First-principles data

## gaseous TiCp(OEt)3
PBE0-D3(BJ) results
smallest Ti-C interatomic distance, central atom to ligand: 2.380 angstrom
longest Ti-C bond length, centre to ligand: 2.398 angstrom
Ti-L bond length (L bound through O): 1.802 angstrom
central Ti atomic charge from intrinsic atomic orbitals: 1.42 e
net Bader charge on the Ti center: 2.19 e

## gas-phase dissociative ionization e⁻ + AlCl2(Me-amd) → AlCl(Me-amd) + Cl⁺ + 2 e⁻, Me-amd: N,N'-dimethylacetamidinato
r2SCAN-D4//ωB97X-D3(BJ) results
remark: not checked against measurements
thermodynamic energy threshold E_thr at 0 K: 18.27 eV

## Al2La (Fd-3m), Al(i) defect
r2SCAN + defect scattering theory results
remark: not checked against measurements; less reliable, as a host atom has left its site; another form may be the real one; may not be converged with the cell's size
Δρ0/c in the dilute limit: 19.1 μΩ cm per at.%

## atomic H adsorbed on Ru(10-15) precovered with 8.9 O per nm², 1.35 nm² cell
r2SCAN+rVV10//rev-vdW-DF2 results
remark: the same calculation in rev-vdW-DF2 missed its lab check on clean surfaces; the search may have missed a lower arrangement of the layer
H2(g)-referenced formation energy: -0.26 eV
change in adsorption energy relative to the clean surface (positive = weaker binding): 0.49 eV

## the gas-phase dissociative ionization e⁻ + LaOF → LaF⁺ + O + 2 e⁻
B2GP-PLYP-D3(BJ)//ωB97X-D3(BJ) results
remark: not checked against measurements
thermodynamic energy threshold E_thr at 0 K: 12.88 eV

## β-Si3N4, H(i) defect, net spin 0 μB at charge +1 and 1 μB at charge 0, in a metastable form at charge +1
DFT (r2SCAN) results
remark: a lower electronic state was found; one charge is never the lowest (negative U); one vibration describes it poorly; from an extrapolated curve; such values missed their lab check
Huang–Rhys factor in charge state 0, starting from the geometry of charge state +1: 37

## Li/Nb co-substituted wurtzite GaN with cation-site fractions of 8.33% Li and 8.33% Nb, stress-free, one quasi-random Ga40Li4Nb4N48 cell
DFT (LDA) results
remark: not checked against measurements
a-axis lattice parameter: 3.192 angstrom
cell length c: 5.128 angstrom

## Ir (Fm-3m), free-standing 1.09 nm thick (110) film, 8 atomic layers, with 9.5 F atoms/nm² adsorbed in an ordered layer on the top face, 300 K, current along [001]
RPBE on rescaled r2SCAN geometries results
remark: not checked against measurements; functionals differ widely on its moments
ballistic conductance per unit width at E − EF = -0.2 eV: 11.7 G₀/nm
ballistic conductance per unit width at E − EF = -0.1 eV: 10.9 G₀/nm
ballistic conductance per unit width at E − EF = +0.1 eV: 11.7 G₀/nm
ballistic conductance per unit width at E − EF = +0.2 eV: 11.2 G₀/nm

## interstitially incorporated Sn in amorphous Si3N4, charge +2, Fermi level at mid-gap, mean over cells' lowest sites
DD-PBE0 on r2SCAN geometries results
remark: not checked against measurements; a learned potential made the glass; the guest binds to a flaw of the glass in some cells
solution energy relative to a free Sn atom: -0.83 eV

## the reaction NH3* → NH2* + H* on Mo(110) precovered with 7.1 CO per nm², 1.12 nm² cell
harmonic transition-state theory on optB88-vdW//rev-vdW-DF2 results
remark: the same calculation in rev-vdW-DF2 missed its lab check on clean surfaces' barriers; the layer rearranges into a higher form than its reference, and a lower one may exist
log₁₀ of the forward rate constant kf (s⁻¹) at 200 °C: 1.8
log₁₀ of the forward rate constant kf (s⁻¹) at 300 °C: 3.6
log₁₀ of the forward rate constant kf (s⁻¹) at 400 °C: 5.0
lg(k_rev/s⁻¹) at 300 °C, site-normalised, unit coverages: -0.1

## gas-phase dissociation BH3(py) → BH2(py) + H, py: pyridine
PBE0-D3(BJ)//ωB97X-D3(BJ) results
remark: not checked against measurements
bond dissociation energy (BDE) at 0 K: 2.84 eV

## alpha-quartz SiO2, N(i) defect, net spin 0 μB at charge +1 and 1 μB at charge 0
HISS results
remark: such values missed their lab check
PL FWHM (0 K, electron capture, initial charge +1): 0.82 eV
FWHM at 0 K of the luminescence from hole capture by a centre of charge 0: 0.81 eV